crystal; symmetry; system; method; result
anti-Ruddlesden–Popper Ca4Bi2O; -; start: HSE06; G0W0 from HSE06 (with r²SCAN's spin-orbit coupling added); "minimum direct G0W0 band gap with spin-orbit coupling (HSE06 starting point) 1.78 eV; G0W0+SOC offset of the lowest direct gap above the band gap (HSE06 starting point) 0.26 eV"
LiPrGe; P4/nmm; -; r2SCAN meta-GGA; ΔEf -0.76 eV atom⁻¹
Ce2Tc; I4/mmm, No. 139; -; r2SCAN meta-GGA; "density 10.10 g cm⁻³; formation energy with respect to competing phases -39 meV/atom; crystal binding energy relative to isolated atoms 4.86 eV atom⁻¹; electronic density of states at the Fermi level N(EF) 1.00 per eV per atom"
TiVFe6; P4/mmm, No. 123; double counting: fixed, bands: r2scan, kelvin: 600; r²SCAN+DMFT at 600 K with a fixed double counting, paramagnetic, with an assumed rate for phonons; "electrical resistivity at 600 K from dynamical mean-field theory 99 micro-ohm cm; Seebeck coefficient S of the paramagnetic phase at T = 600 K from DMFT 9 uV/K"
buetschliite (K2Ca(CO3)2); -; -; HSE06 hybrid DFT; calculated smallest direct gap 6.40 eV
Sc6NpO12; R-3, No. 148; -; r2SCAN meta-GGA; "density 5.17 g cm⁻³; formation energy with respect to competing phases -1 meV/atom; crystal binding energy relative to isolated atoms 6.99 eV atom⁻¹"
AlS; P63/mmc; -; rev-vdW-DF2; "density 2.25 g cm⁻³; formation energy with respect to competing phases 22 meV/atom"
CsSb2S4; P-1, No. 2; -; r2SCAN meta-GGA; electronic part of the relative permittivity at the r²SCAN level 6.93
HgAs2O6; P-31m, No. 162; -; r2SCAN meta-GGA; B0 146 GPa
Tl2BaO2; R-3m, No. 166; -; r²SCAN+rVV10; "density 8.63 g cm⁻³; formation energy with respect to competing phases 28 meV/atom; crystal binding energy relative to isolated atoms 4.08 eV atom⁻¹"
Ca6ThO8; Fm-3m; -; r2SCAN meta-GGA; ΔEf -3.25 eV atom⁻¹
Cs2Ce2Te5; Cmce, No. 64; -; time-dependent r²SCAN; position of the main maximum of −Im(1/ε) in TD-DFT 16.7 eV